Relaxed structures from a DFT study of Cr on Si's site at the Si core of the basal 30° Shockley partial in SiC (P63mc)

They can include metastable forms and reference structures, such as a clean host or a free molecule. Learned potentials proposed many of the starting structures, and made any amorphous part.

The defect in the dipole's cell (C448CrSi447, charge +2, net moment 2 μB), relaxed in r2SCAN:
896
Lattice="19.1785 -20.1684 -0.681 18.2296 20.1684 0.7312 0 0 12.3107" pbc="T T T"
C 20.709 -0.313 0.038
Si 17.148 0.312 0.045
C 15.4 -0.33 0.096
Si 11.869 0.265 0.051
C 17.269 -17.957 0.174
Si 20.837 -17.332 0.185
C 20.887 -15.442 0.241
Si 19.103 -4.73 0.237
C 19.053 -2.834 0.17
C 24.428 -2.81 0.208
Si 15.492 -2.219 0.2
Si 20.814 -2.203 0.151
Si 26.205 -2.16 0.241
C 15.553 -15.433 0.272
Si 19.116 -14.808 0.251
C 19.141 -12.913 0.285
C 24.502 -12.928 0.311
Si 15.588 -12.284 0.32
Si 20.927 -12.29 0.288
C 15.593 -10.402 0.323
C 20.932 -10.398 0.302
Si 17.371 -9.77 0.301
Si 22.714 -9.767 0.324
C 17.363 -7.878 0.287
C 22.706 -7.863 0.321
Si 15.583 -7.259 0.301
Si 20.917 -7.247 0.288
C 15.564 -5.375 0.276
C 20.897 -5.354 0.251
Si 13.782 -4.755 0.315
Si 24.468 -4.709 0.289
C 13.744 -2.862 0.28
Si 10.25 -2.318 0.338
C 13.806 -12.901 0.36
C 10.258 -10.39 0.428
C 26.288 -10.406 0.384
Si 12.038 -9.77 0.375
Si 28.071 -9.775 0.448
C 12.034 -7.892 0.357
Si 10.253 -7.283 0.418
Si 26.284 -7.223 0.393
C 10.249 -5.413 0.423
C 26.278 -5.305 0.365
C 28.067 -7.858 0.471
Si 8.479 -4.783 0.496
Si 29.894 -4.707 0.53
C 8.486 -2.906 0.534
C 31.67 -5.348 0.583
C 29.932 -2.799 0.579
Si 4.998 -2.221 0.646
Si 8.667 0.247 0.591
C 3.217 -2.844 0.658
Si 31.751 -2.192 0.665
C 5.071 -0.328 0.744
C 31.871 -0.293 0.803
Si 3.324 0.312 0.769
Si 35.422 0.323 0.815
Si 30.138 0.362 0.858
C 3.424 2.202 0.866
Si 7.051 2.786 0.935
Si 33.747 2.85 0.941
C 8.848 2.114 0.988
C 30.209 2.253 1.005
C 7.09 4.684 0.993
Si 5.304 5.336 0.96
Si 7.112 7.856 1.039
Si 28.489 2.976 1.147
Si 10.698 5.294 1.122
Si 32.024 5.383 1.059
C 10.691 7.21 1.122
C 28.491 4.83 1.168
C 26.709 7.3 1.238
Si 12.473 7.85 1.205
Si 28.488 7.911 1.174
C 12.465 9.753 1.213
Si 24.925 10.403 1.231
C 24.928 12.281 1.224
Si 12.472 12.919 1.24
C 24.991 2.259 1.345
C 12.499 4.683 1.26
C 23.18 4.757 1.337
Si 16.076 5.35 1.333
Si 26.71 5.43 1.251
C 16.053 7.246 1.285
C 21.383 7.267 1.316
Si 17.827 7.878 1.308
Si 23.15 7.903 1.292
C 17.818 9.766 1.293
C 23.149 9.778 1.269
Si 14.248 10.388 1.259
Si 19.595 10.401 1.294
C 14.252 12.292 1.276
C 19.602 12.294 1.298
Si 17.827 12.915 1.304
Si 23.158 12.911 1.27
C 17.85 14.806 1.331
C 23.173 14.792 1.299
Si 16.081 15.437 1.326
Si 21.409 15.432 1.332
C 14.343 2.189 1.43
C 19.709 2.216 1.448
Si 12.524 2.785 1.358
Si 17.916 2.838 1.44
Si 23.213 2.874 1.397
C 17.867 4.726 1.367
Si 21.398 5.378 1.354
C 16.127 17.335 1.38
Si 17.922 17.963 1.403
Si 25.065 0.364 1.508
C 17.998 19.859 1.479
C 18.065 -0.322 1.593
C 23.341 -0.298 1.578
Si 14.454 0.298 1.608
Si 19.808 0.322 1.56
C 19.93 -17.96 1.708
Si 18.17 -17.327 1.724
C 16.396 -2.846 1.74
C 21.731 -2.824 1.712
Si 18.151 -2.211 1.698
Si 23.496 -2.188 1.713
C 12.666 -0.352 1.699
C 18.215 -15.439 1.783
Si 16.451 -14.802 1.813
Si 21.794 -14.816 1.79
C 16.471 -12.912 1.849
C 21.819 -12.917 1.824
Si 18.254 -12.288 1.83
Si 23.607 -12.297 1.848
C 18.26 -10.401 1.839
Si 20.039 -9.768 1.839
C 14.695 -7.88 1.848
C 20.031 -7.872 1.829
Si 18.248 -7.253 1.82
C 18.227 -5.364 1.787
C 23.581 -5.338 1.83
Si 16.441 -4.739 1.798
Si 21.779 -4.722 1.785
C 27.2 -2.729 1.838
Si 12.829 -2.234 1.811
Si 12.927 -12.269 1.911
C 12.928 -10.396 1.905
C 23.61 -10.398 1.869
Si 14.704 -9.768 1.866
Si 25.393 -9.767 1.913
C 25.387 -7.852 1.921
Si 12.914 -7.264 1.885
Si 23.596 -7.238 1.866
C 12.895 -5.379 1.87
Si 11.114 -4.757 1.945
Si 27.188 -4.671 1.91
Si 9.364 -9.771 1.976
C 9.362 -7.899 1.963
Si 7.589 -7.274 2.023
Si 28.966 -7.233 2.027
C 7.597 -5.4 2.045
C 28.973 -5.321 2.039
C 11.068 -2.832 1.952
Si 5.838 -4.749 2.103
Si 32.582 -4.726 2.143
Si 7.665 -2.259 2.116
Si 29.041 -2.168 2.114
C 5.875 -2.856 2.16
C 32.629 -2.824 2.201
Si 2.347 -2.209 2.207
Si 34.434 -2.203 2.246
C 7.826 -0.367 2.194
C 2.416 -0.314 2.284
C 34.52 -0.306 2.341
Si 0.666 0.319 2.303
Si 6.025 0.287 2.273
Si 27.6 0.555 2.329
C 29.243 -0.284 2.386
Si 32.773 0.333 2.364
C 6.125 2.174 2.441
Si 4.345 2.819 2.423
C 32.851 2.221 2.474
Si 31.111 2.876 2.54
C 4.394 4.712 2.482
Si 9.781 2.726 2.619
C 9.792 4.644 2.624
C 31.129 4.756 2.604
Si 8.002 5.307 2.557
C 8.008 7.22 2.583
C 27.615 2.367 2.708
Si 29.378 5.428 2.691
C 29.377 7.298 2.706
Si 9.793 7.845 2.651
C 9.787 9.754 2.677
Si 11.57 10.388 2.742
Si 25.847 2.936 2.84
C 25.827 4.797 2.81
Si 13.395 5.328 2.801
C 13.376 7.231 2.76
C 24.043 7.285 2.828
Si 15.154 7.865 2.812
Si 25.816 7.91 2.783
C 15.144 9.76 2.805
C 20.485 9.772 2.832
C 25.815 9.778 2.762
Si 16.925 10.395 2.828
Si 22.26 10.406 2.812
C 11.569 12.3 2.765
C 16.931 12.292 2.838
C 22.267 12.292 2.811
Si 15.153 12.913 2.824
Si 20.494 12.916 2.837
C 11.608 2.135 2.899
C 15.192 4.713 2.873
C 20.528 4.737 2.906
Si 18.742 5.363 2.899
Si 24.049 5.406 2.857
C 18.721 7.256 2.855
Si 20.491 7.888 2.852
C 15.176 14.809 2.85
C 20.515 14.802 2.865
Si 18.748 15.436 2.88
C 18.791 17.331 2.933
C 17.04 2.206 2.988
C 22.359 2.231 2.958
Si 15.239 2.824 2.958
Si 20.572 2.851 2.972
C 15.408 -0.334 3.141
C 20.71 -0.312 3.126
C 26.069 -0.247 3.078
Si 17.151 0.311 3.104
Si 22.448 0.34 3.088
Si 20.816 -2.202 3.232
C 17.271 -17.957 3.253
Si 20.838 -17.333 3.261
C 20.888 -15.443 3.318
Si 19.117 -14.808 3.327
C 20.897 -5.353 3.331
Si 19.104 -4.73 3.316
C 13.745 -2.867 3.337
C 19.054 -2.833 3.252
C 24.45 -2.79 3.282
Si 15.493 -2.222 3.265
Si 26.232 -2.138 3.309
Si 11.793 0.255 3.299
C 15.554 -15.433 3.351
C 13.807 -12.901 3.438
C 19.141 -12.913 3.363
C 24.5 -12.925 3.389
Si 15.589 -12.284 3.396
Si 20.927 -12.29 3.365
C 15.593 -10.402 3.398
C 20.932 -10.398 3.38
Si 17.371 -9.77 3.378
Si 22.714 -9.767 3.402
C 12.033 -7.892 3.435
C 17.363 -7.878 3.363
C 22.706 -7.863 3.4
Si 15.583 -7.26 3.378
Si 20.917 -7.247 3.367
C 15.564 -5.375 3.351
C 26.281 -5.305 3.44
Si 13.783 -4.757 3.387
Si 24.476 -4.699 3.365
C 10.257 -10.39 3.507
C 26.288 -10.406 3.461
Si 12.037 -9.771 3.451
Si 28.071 -9.775 3.525
C 28.067 -7.858 3.549
Si 10.253 -7.284 3.487
Si 26.284 -7.223 3.469
C 10.248 -5.416 3.493
Si 8.476 -4.789 3.584
Si 29.894 -4.711 3.607
C 8.474 -2.917 3.645
Si 10.229 -2.316 3.599
C 31.67 -5.35 3.66
C 3.218 -2.844 3.73
C 29.933 -2.805 3.658
Si 4.999 -2.221 3.715
Si 31.752 -2.195 3.744
C 5.081 -0.327 3.787
Si 3.329 0.312 3.826
Si 8.594 0.262 3.84
C 31.863 -0.295 3.888
Si 35.423 0.322 3.896
Si 30.135 0.365 3.919
C 3.427 2.201 3.94
Si 7.036 2.801 4.02
Si 33.749 2.85 4.019
Si 5.301 5.341 4.038
C 8.812 2.138 4.085
C 30.216 2.243 4.083
C 7.082 4.694 4.072
Si 32.026 5.383 4.136
Si 7.112 7.856 4.116
C 10.219 -0.507 4.161
Si 28.503 2.946 4.205
C 28.486 4.802 4.246
Si 10.7 5.295 4.196
C 10.691 7.21 4.198
C 12.504 4.688 4.332
Si 26.711 5.424 4.326
C 26.71 7.295 4.316
Si 12.473 7.85 4.282
Si 28.487 7.911 4.254
C 12.465 9.753 4.291
C 23.15 9.778 4.347
Si 14.248 10.388 4.337
Si 24.925 10.403 4.308
C 24.929 12.282 4.301
Si 12.473 12.918 4.317
Si 23.158 12.911 4.345
C 25.002 2.271 4.417
Si 12.537 2.795 4.429
C 17.865 4.725 4.445
C 23.183 4.757 4.414
Si 16.074 5.349 4.411
Si 21.4 5.379 4.431
C 16.052 7.245 4.363
C 21.385 7.267 4.394
Si 17.826 7.877 4.385
Si 23.152 7.902 4.368
C 17.817 9.766 4.37
Si 19.595 10.401 4.372
C 14.252 12.291 4.353
C 19.602 12.293 4.376
Si 17.827 12.915 4.382
C 17.85 14.805 4.41
C 23.173 14.793 4.371
Si 16.081 15.436 4.404
Si 21.409 15.432 4.407
Si 25.11 0.397 4.548
C 14.359 2.191 4.502
C 19.706 2.216 4.526
Si 17.913 2.837 4.518
Si 23.215 2.877 4.47
C 16.128 17.334 4.46
Si 17.923 17.963 4.482
C 23.393 -0.292 4.648
Si 19.8 0.322 4.64
C 17.998 19.859 4.561
C 18.048 -0.32 4.673
Si 14.538 0.298 4.671
C 19.934 -17.96 4.786
Si 18.173 -17.328 4.802
C 16.386 -2.842 4.818
C 21.743 -2.818 4.788
Si 18.144 -2.209 4.776
Si 23.512 -2.186 4.788
C 12.849 -0.367 4.756
C 18.217 -15.439 4.861
Si 16.453 -14.801 4.89
Si 21.791 -14.812 4.869
C 16.472 -12.91 4.926
C 21.817 -12.914 4.902
Si 18.255 -12.288 4.907
Si 23.607 -12.297 4.926
C 18.26 -10.401 4.916
C 23.61 -10.398 4.947
Si 14.708 -9.775 4.943
Si 20.039 -9.768 4.916
C 14.705 -7.893 4.926
C 20.03 -7.871 4.906
Si 18.246 -7.252 4.898
Si 23.597 -7.236 4.942
C 12.928 -5.418 4.947
C 18.224 -5.363 4.865
C 23.585 -5.334 4.904
Si 16.436 -4.737 4.876
Si 21.784 -4.72 4.862
C 27.196 -2.736 4.915
Si 12.874 -2.26 4.885
Si 12.926 -12.271 4.988
C 12.927 -10.397 4.983
Si 25.393 -9.767 4.991
C 9.365 -7.891 5.041
C 25.388 -7.851 4.998
Si 12.93 -7.284 4.962
Si 11.154 -4.836 5.019
Si 27.186 -4.677 4.986
C 11.168 -3.008 5.022
Si 9.365 -9.767 5.054
Si 7.588 -7.275 5.102
Si 28.966 -7.235 5.104
C 7.589 -5.405 5.125
C 28.973 -5.322 5.117
Si 5.828 -4.755 5.181
Si 32.582 -4.728 5.221
C 5.842 -2.869 5.239
Si 7.602 -2.251 5.197
Si 29.025 -2.186 5.181
C 32.628 -2.826 5.28
Si 2.355 -2.209 5.285
Si 34.433 -2.204 5.324
C 7.614 -0.358 5.294
C 2.436 -0.314 5.361
C 29.172 -0.276 5.412
C 34.517 -0.307 5.42
Si 0.677 0.318 5.38
Si 5.928 0.303 5.364
Si 32.771 0.334 5.437
C 6.101 2.188 5.521
Si 4.334 2.831 5.503
C 32.851 2.22 5.552
Si 31.115 2.876 5.615
C 4.388 4.72 5.56
Si 8.003 5.307 5.634
Si 9.8 2.739 5.687
C 9.797 4.652 5.701
C 31.128 4.753 5.681
C 8.009 7.22 5.66
Si 9.794 7.844 5.728
Si 27.616 0.538 5.752
C 27.601 2.333 5.777
Si 29.375 5.419 5.764
C 13.374 7.228 5.839
C 29.376 7.289 5.782
C 9.787 9.753 5.754
C 25.817 9.779 5.839
Si 11.57 10.388 5.819
C 11.569 12.299 5.842
C 10.245 -0.515 5.9
Si 25.828 2.938 5.926
C 25.828 4.793 5.89
Si 13.393 5.325 5.882
Si 24.048 5.406 5.935
C 18.722 7.256 5.932
C 24.044 7.284 5.906
Si 15.153 7.865 5.89
Si 20.492 7.888 5.929
Si 25.817 7.909 5.86
C 15.143 9.759 5.883
C 20.486 9.772 5.91
Si 16.924 10.394 5.906
Si 22.261 10.406 5.89
C 16.93 12.292 5.916
C 22.268 12.293 5.889
Si 15.152 12.913 5.901
Si 20.495 12.917 5.915
C 15.176 14.808 5.928
C 20.517 14.803 5.943
C 11.639 2.154 5.959
C 22.364 2.232 6.032
Si 15.235 2.823 6.038
Si 20.573 2.851 6.048
C 15.191 4.713 5.953
C 20.53 4.737 5.983
Si 18.743 5.363 5.975
Si 18.75 15.436 5.957
C 18.796 17.331 6.011
C 17.037 2.206 6.069
C 20.723 -0.31 6.195
C 26.068 -0.263 6.186
Si 11.869 0.265 6.206
Si 17.146 0.312 6.2
Si 22.466 0.342 6.158
C 17.271 -17.956 6.33
Si 20.837 -17.332 6.34
C 19.058 -2.832 6.325
Si 20.821 -2.201 6.306
C 15.398 -0.33 6.252
C 15.554 -15.432 6.428
C 20.887 -15.442 6.397
Si 19.117 -14.807 6.406
C 19.141 -12.913 6.441
Si 20.927 -12.29 6.443
C 17.362 -7.878 6.442
Si 20.918 -7.246 6.444
C 15.563 -5.375 6.431
C 20.899 -5.352 6.406
Si 19.105 -4.729 6.392
Si 24.475 -4.703 6.443
C 13.744 -2.862 6.435
C 24.45 -2.793 6.363
Si 15.492 -2.219 6.356
Si 26.234 -2.17 6.399
C 13.807 -12.902 6.514
C 24.502 -12.928 6.467
Si 15.589 -12.283 6.475
C 15.593 -10.402 6.479
C 20.932 -10.398 6.457
C 26.288 -10.406 6.539
Si 12.037 -9.771 6.531
Si 17.371 -9.77 6.457
Si 22.714 -9.766 6.479
C 12.033 -7.892 6.513
C 22.707 -7.862 6.476
Si 15.582 -7.259 6.456
Si 26.284 -7.225 6.547
C 26.281 -5.307 6.518
Si 13.782 -4.755 6.47
Si 10.25 -2.318 6.494
C 10.257 -10.391 6.583
Si 28.071 -9.775 6.603
C 28.067 -7.859 6.626
Si 10.253 -7.283 6.574
C 10.249 -5.413 6.578
C 31.668 -5.348 6.738
Si 8.479 -4.783 6.651
Si 29.891 -4.71 6.683
C 8.486 -2.906 6.69
C 29.925 -2.795 6.731
Si 8.666 0.247 6.746
C 3.218 -2.844 6.814
Si 4.998 -2.221 6.801
Si 31.747 -2.199 6.819
C 5.072 -0.328 6.899
Si 3.325 0.312 6.925
C 31.845 -0.297 6.954
Si 35.425 0.323 6.97
Si 30.129 0.378 7.006
C 3.425 2.202 7.021
C 8.848 2.114 7.144
Si 7.051 2.786 7.09
Si 33.75 2.852 7.096
C 7.09 4.684 7.148
Si 5.304 5.336 7.115
C 30.211 2.248 7.158
Si 32.027 5.383 7.213
Si 7.112 7.856 7.194
Si 28.502 2.945 7.299
C 28.479 4.795 7.32
Si 10.698 5.294 7.277
C 10.691 7.21 7.278
Si 28.487 7.91 7.329
C 12.498 4.683 7.416
Si 26.706 5.423 7.408
C 16.053 7.246 7.441
C 26.709 7.293 7.394
Si 12.473 7.85 7.36
Si 23.152 7.901 7.447
C 12.464 9.753 7.368
C 17.817 9.766 7.448
C 23.149 9.777 7.424
Si 14.248 10.388 7.414
Si 19.595 10.401 7.449
Si 24.925 10.403 7.386
C 14.251 12.292 7.431
C 24.928 12.281 7.379
Si 12.472 12.918 7.395
Si 23.158 12.911 7.425
C 24.999 2.267 7.499
Si 12.524 2.785 7.513
C 17.867 4.727 7.522
C 23.183 4.757 7.492
Si 16.076 5.35 7.488
Si 21.399 5.379 7.509
C 21.384 7.267 7.471
Si 17.827 7.878 7.463
C 19.602 12.293 7.453
Si 17.827 12.915 7.459
C 17.85 14.805 7.487
C 23.173 14.792 7.454
Si 16.081 15.436 7.482
Si 21.409 15.432 7.488
C 16.129 17.334 7.537
C 14.342 2.189 7.585
C 19.709 2.216 7.601
Si 17.915 2.839 7.594
Si 23.209 2.877 7.551
Si 17.923 17.963 7.559
C 18 19.859 7.635
C 18.065 -0.321 7.745
C 23.384 -0.294 7.726
Si 19.808 0.322 7.712
Si 25.096 0.395 7.66
Si 14.453 0.298 7.763
C 19.93 -17.959 7.864
Si 18.171 -17.327 7.879
C 18.216 -15.439 7.938
Si 21.794 -14.816 7.946
C 18.227 -5.364 7.942
Si 21.782 -4.72 7.94
C 16.397 -2.846 7.894
C 21.74 -2.819 7.866
Si 18.151 -2.21 7.852
Si 23.509 -2.189 7.87
C 12.665 -0.352 7.854
Si 16.452 -14.801 7.968
C 16.472 -12.911 8.004
C 21.819 -12.916 7.98
Si 18.255 -12.288 7.985
Si 23.607 -12.297 8.003
C 18.26 -10.401 7.994
C 23.61 -10.398 8.024
Si 14.704 -9.769 8.021
Si 20.04 -9.768 7.994
C 14.695 -7.88 8.004
C 20.031 -7.871 7.983
Si 12.913 -7.264 8.04
Si 18.248 -7.252 7.975
Si 23.597 -7.237 8.019
C 12.895 -5.379 8.025
C 23.584 -5.335 7.982
Si 16.441 -4.739 7.953
C 27.193 -2.742 7.999
Si 12.829 -2.234 7.966
Si 12.926 -12.271 8.065
C 12.927 -10.398 8.06
Si 9.364 -9.771 8.131
Si 25.393 -9.767 8.069
C 9.362 -7.899 8.118
C 25.388 -7.852 8.076
Si 11.114 -4.757 8.1
Si 27.185 -4.682 8.067
C 11.068 -2.832 8.107
Si 7.589 -7.274 8.178
Si 28.966 -7.236 8.182
C 7.597 -5.4 8.2
C 28.972 -5.322 8.194
Si 5.838 -4.749 8.258
Si 32.581 -4.727 8.298
C 5.875 -2.856 8.315
Si 7.665 -2.259 8.271
Si 29.02 -2.187 8.263
C 7.826 -0.367 8.349
C 32.627 -2.824 8.355
Si 2.348 -2.209 8.363
Si 34.433 -2.203 8.4
C 2.417 -0.314 8.44
Si 6.025 0.287 8.429
C 29.156 -0.273 8.486
C 34.516 -0.306 8.491
Si 0.667 0.319 8.458
Si 32.77 0.337 8.511
C 6.125 2.174 8.596
C 32.849 2.222 8.626
Si 4.345 2.819 8.579
C 4.395 4.712 8.638
Si 31.114 2.88 8.7
Si 8.002 5.307 8.712
C 8.008 7.22 8.738
Si 9.781 2.726 8.775
C 9.792 4.644 8.78
C 31.128 4.756 8.756
Si 29.375 5.421 8.842
Si 9.793 7.845 8.806
C 9.787 9.753 8.832
C 27.596 2.336 8.861
C 13.376 7.231 8.915
C 29.375 7.291 8.855
Si 25.816 7.909 8.939
C 25.815 9.777 8.916
Si 11.57 10.388 8.897
C 11.569 12.299 8.92
Si 27.621 0.541 8.951
Si 25.822 2.936 9.016
C 15.192 4.713 9.028
C 25.826 4.792 8.97
Si 13.395 5.328 8.957
Si 24.046 5.406 9.016
C 18.721 7.256 9.01
C 24.043 7.283 8.984
Si 15.154 7.866 8.967
Si 20.491 7.888 9.007
C 15.143 9.76 8.96
C 20.485 9.772 8.987
Si 16.925 10.395 8.983
Si 22.26 10.406 8.967
C 16.93 12.292 8.994
C 22.267 12.291 8.966
Si 15.152 12.913 8.979
Si 20.494 12.916 8.993
C 15.175 14.809 9.006
C 20.515 14.802 9.021
Si 18.749 15.436 9.035
C 11.608 2.135 9.055
C 17.04 2.206 9.142
C 22.358 2.231 9.109
Si 15.239 2.824 9.113
Si 20.571 2.851 9.126
C 20.528 4.737 9.061
Si 18.742 5.363 9.054
C 18.792 17.33 9.089
Si 22.449 0.339 9.238
C 15.407 -0.334 9.295
C 20.71 -0.312 9.269
C 26.045 -0.268 9.259
Si 17.151 0.311 9.257
C 17.269 -17.956 9.407
Si 20.838 -17.333 9.416
C 19.055 -2.833 9.405
C 24.446 -2.795 9.443
Si 15.492 -2.222 9.42
Si 20.816 -2.202 9.385
C 15.553 -15.432 9.505
C 20.888 -15.443 9.474
Si 19.117 -14.808 9.483
C 19.141 -12.913 9.518
C 24.5 -12.925 9.544
Si 20.927 -12.29 9.52
C 20.932 -10.398 9.535
Si 17.371 -9.77 9.534
C 17.363 -7.878 9.518
Si 15.583 -7.26 9.533
Si 20.918 -7.247 9.521
C 15.564 -5.375 9.505
C 20.897 -5.353 9.484
Si 13.783 -4.757 9.542
Si 19.104 -4.73 9.47
Si 24.473 -4.705 9.523
C 13.745 -2.867 9.492
Si 26.228 -2.168 9.483
Si 11.793 0.255 9.455
C 13.806 -12.901 9.592
Si 15.589 -12.283 9.551
C 15.593 -10.402 9.553
C 26.288 -10.406 9.616
Si 12.037 -9.771 9.606
Si 22.714 -9.767 9.557
C 12.033 -7.892 9.59
C 22.706 -7.864 9.553
Si 10.253 -7.284 9.642
Si 26.283 -7.225 9.626
C 10.248 -5.416 9.648
C 26.28 -5.308 9.598
C 10.257 -10.39 9.661
Si 28.071 -9.775 9.681
C 28.067 -7.858 9.704
Si 8.476 -4.789 9.74
C 31.668 -5.348 9.815
Si 29.891 -4.709 9.761
C 8.474 -2.917 9.801
C 29.926 -2.797 9.807
Si 10.229 -2.316 9.754
C 3.218 -2.844 9.885
Si 4.999 -2.221 9.87
Si 31.747 -2.195 9.895
C 5.081 -0.327 9.943
C 31.857 -0.294 10.022
Si 3.329 0.312 9.982
Si 8.594 0.262 9.995
Si 35.422 0.323 10.048
Si 30.136 0.377 10.103
C 3.427 2.201 10.096
C 8.812 2.138 10.24
C 30.208 2.255 10.233
Si 7.037 2.801 10.175
Si 33.748 2.851 10.174
C 7.082 4.694 10.228
Si 5.301 5.341 10.194
C 10.219 -0.507 10.317
Si 32.025 5.384 10.292
Si 7.112 7.856 10.271
Si 28.489 2.955 10.389
C 28.484 4.81 10.392
Si 10.7 5.295 10.351
C 10.691 7.21 10.354
Si 12.473 7.85 10.438
Si 28.487 7.911 10.406
C 12.465 9.753 10.446
C 12.504 4.688 10.487
Si 26.707 5.426 10.488
C 16.052 7.245 10.519
C 21.383 7.267 10.549
C 26.709 7.296 10.471
Si 17.826 7.877 10.541
Si 23.15 7.903 10.524
C 17.817 9.766 10.526
C 23.149 9.778 10.502
Si 14.248 10.388 10.492
Si 19.595 10.401 10.527
Si 24.925 10.404 10.463
C 14.251 12.292 10.509
C 19.602 12.294 10.531
C 24.929 12.282 10.456
Si 12.472 12.919 10.473
Si 17.827 12.915 10.537
Si 23.158 12.911 10.5
C 23.173 14.793 10.527
C 24.987 2.261 10.577
Si 12.537 2.795 10.584
Si 23.208 2.875 10.629
C 17.865 4.725 10.6
C 23.179 4.757 10.57
Si 16.074 5.349 10.566
Si 21.398 5.379 10.587
C 17.85 14.806 10.565
Si 16.081 15.437 10.559
Si 21.409 15.432 10.563
C 16.127 17.335 10.614
Si 17.922 17.963 10.636
C 14.36 2.191 10.657
C 19.706 2.215 10.68
Si 17.913 2.836 10.673
C 17.997 19.859 10.714
C 18.047 -0.32 10.824
C 23.354 -0.294 10.789
Si 14.539 0.298 10.826
Si 19.799 0.321 10.791
Si 25.081 0.376 10.751
C 19.933 -17.96 10.941
C 21.734 -2.823 10.942
Si 18.144 -2.21 10.93
Si 23.498 -2.186 10.946
C 12.85 -0.367 10.911
Si 18.172 -17.328 10.957
C 18.216 -15.439 11.016
Si 16.451 -14.801 11.046
Si 21.791 -14.812 11.024
C 18.223 -5.363 11.02
Si 16.436 -4.737 11.031
Si 21.78 -4.722 11.017
C 16.386 -2.842 10.973
Si 12.875 -2.261 11.04
C 16.471 -12.911 11.082
C 21.817 -12.914 11.058
Si 12.926 -12.268 11.143
Si 18.254 -12.288 11.063
Si 23.607 -12.297 11.082
C 12.929 -10.395 11.138
C 18.26 -10.401 11.071
C 23.61 -10.398 11.102
Si 14.709 -9.774 11.099
Si 20.039 -9.769 11.071
Si 25.393 -9.767 11.147
C 14.706 -7.893 11.081
C 20.03 -7.872 11.061
Si 12.931 -7.284 11.117
Si 18.246 -7.253 11.053
Si 23.596 -7.239 11.097
C 12.928 -5.418 11.102
C 23.581 -5.34 11.059
Si 27.186 -4.676 11.146
C 27.193 -2.736 11.078
Si 9.366 -9.767 11.209
C 9.365 -7.891 11.196
C 25.387 -7.852 11.155
Si 11.154 -4.836 11.175
C 11.168 -3.008 11.177
Si 7.588 -7.275 11.257
Si 28.966 -7.234 11.26
C 7.59 -5.405 11.28
C 28.973 -5.32 11.272
Si 5.828 -4.755 11.337
Si 29.032 -2.168 11.346
Si 32.581 -4.726 11.376
C 5.842 -2.869 11.395
C 32.626 -2.823 11.431
Si 7.602 -2.251 11.353
Si 2.354 -2.209 11.44
C 7.614 -0.358 11.449
Si 34.432 -2.202 11.477
C 2.435 -0.313 11.516
Si 0.675 0.318 11.535
Si 5.929 0.303 11.52
C 29.24 -0.286 11.58
C 34.515 -0.305 11.568
Si 32.77 0.336 11.594
C 6.101 2.188 11.676
C 32.847 2.222 11.704
Si 4.334 2.831 11.659
C 4.388 4.72 11.716
Si 9.8 2.739 11.842
Si 31.108 2.878 11.779
C 31.127 4.757 11.835
Si 8.003 5.307 11.789
C 8.009 7.22 11.816
C 27.597 2.425 11.938
C 9.798 4.652 11.857
Si 29.375 5.428 11.921
C 29.377 7.297 11.933
Si 9.794 7.844 11.884
C 9.787 9.753 11.91
C 25.819 4.802 12.047
Si 13.393 5.325 12.038
C 13.375 7.228 11.994
Si 15.153 7.865 12.045
Si 25.815 7.912 12.016
C 15.143 9.759 12.038
C 25.816 9.781 11.994
Si 11.57 10.388 11.975
Si 22.261 10.406 12.045
C 11.569 12.3 11.998
C 22.268 12.293 12.044
C 10.245 -0.515 12.056
C 11.639 2.154 12.114
Si 25.824 2.938 12.083
C 15.191 4.713 12.109
C 20.528 4.737 12.138
Si 18.742 5.363 12.131
Si 24.043 5.409 12.093
C 18.721 7.256 12.087
C 24.041 7.287 12.062
Si 20.491 7.889 12.085
C 20.486 9.772 12.065
Si 16.924 10.394 12.061
C 16.93 12.292 12.071
Si 15.152 12.914 12.057
Si 20.495 12.917 12.07
C 15.175 14.809 12.083
C 20.516 14.803 12.098
Si 18.75 15.437 12.113
Cr 27.594 0.539 12.169
C 17.038 2.206 12.225
C 22.358 2.23 12.189
Si 15.235 2.823 12.194
Si 20.572 2.851 12.204
C 18.795 17.332 12.166
C 25.9 -0.307 12.309
Si 22.448 0.337 12.313
